Simulation summary

According to r2SCAN on HSE06 geometries, Fe on Ga's site next to a vacancy of N in wurtzite GaN [P63mc] (charge +2, spin 2, about Cs symmetry, nucleus: Ga with 4 N at 1.94 to 1.96 Å, 3.2 Å from the atom with the most spin, mean of 2 alike) (remark: the sign means little, as η is near 1) has a ⁶⁹Ga quadrupole coupling constant of 5.14 MHz.
According to DD-PBE0 on HSE06 geometries, a Na dopant on a Ga site (Na_{Ga}) in monoclinic gallium oxide (charge -1, spin 1/2, on the Ga site with 6 O at a mean 2.00 Å, about C1 symmetry, nucleus: Ga with 4 O at 1.83 to 1.85 Å, 3.16 Å from the atom with the most spin) has a ⁶⁹Ga quadrupole coupling constant of 12.6 MHz and a Voronoi spin population of the atom of -0.002 electrons.
At the PBEsol on HSE06 geometries level, a vacancy on the Ga sublattice (V_{Ga}) in monoclinic IGZO [P2/m] (Ga and Zn ordered in rows, charge -2, spin 1/2, about Cs symmetry, nucleus: Ga with 5 O at 1.81 to 2.15 Å, 2.15 Å from the atom with the most spin) (remark: this charge is never the stable one; a lower, rearranged state exists; the state is in doubt) shows a ⁶⁹Ga quadrupole coupling constant of -15.9 MHz and a Voronoi spin population of the atom of -0.005 electrons.